Computed values

Crystal  Symmetry  Case  Functional  Remark  Result
cubic GaZnIrTi  F-43m  -  PBEsol  -  effective mass of electrons 1.66 m_0
rhombohedral ordered InSe0.125S0.875  R3m  -  rev-vdW-DF2  -  enthalpy of formation -0.58 eV per atom
orthorhombic In2ZnSc  Cmcm  (001) surface plane, thickness t = 12.4 Å  r2SCAN  -  electron work function 3.98 eV
orthorhombic Co3Si  Cmcm  (001) surface plane, thickness t = 7.3 Å  PET-OMat-S (machine-learned potential)  -  surface energy 2.44 J m⁻²
cubic MnN  Fm-3m  Cl replacing N (Cl_N), sublattice concentration 1/16  r2SCAN  not the ground state; doubtful: it includes the strain energy of another functional's geometry  substitution energy E_sub 2.73 eV
W5Mo3  Pmm2  neutral W vacancy (site 1 of 5), 32-atom cell  optB88-vdW  -  electronic density of states near the Fermi level (within about 0.4 eV) 0.572 states/eV per atom
trigonal W8TaZr3  P3m1  -  HSE06  -  theoretical energy gap 0.00 eV
rhombohedral InRu4Nb3  R-3m  Co replacing Ru (Co_Ru) (next to 1 In, 7 Nb and 6 Ru), sublattice concentration 1/16  PBEsol  -  electronic density of states near the Fermi level (within about 0.4 eV) 0.763 states/eV per atom
stannite CdCu2GeSe4  I-42m  Na replacing Cd (Na_Cd), sublattice concentration 1/4  optB88-vdW  doubtful: it includes the strain energy of another functional's geometry  substitution energy E_sub -0.48 eV
PtBi2  Pnnm  (110) surface, 8.6 Å film  HSE06  doubtful: it includes the strain energy of another functional's geometry  surface energy 0.77 J m⁻²
Al2Ni2CoTi  -  film with its surfaces parallel to the (010) planes, thickness ≈ 12 Å, indices referred to the ordered cell, Si substituted for the outermost Al  PBEsol  -  theoretical energy gap 0.00 eV
rock-salt PbSe  Fm-3m  Pt replacing Pb (Pt_Pb), doped with 12.5% platinum  LDA  -  theoretical HOMO-LUMO gap 0.000 eV